| Formula | Symmetry | Functional | Result |
|---|---|---|---|
| ordered CaHf0.5Zr1.5Ir2 | C222 | r2SCAN | mean interatomic distance between zirconium and its 4 nearest neighbouring atoms 2.691 angstrom |
| ordered Hf1.5Zr0.5TiN2 | Cm | r2SCAN | mean interatomic distance between zirconium and its 4 nearest neighbouring atoms 2.277 angstrom; mean interatomic distance between hafnium and its 4 nearest neighbouring atoms 2.257 angstrom |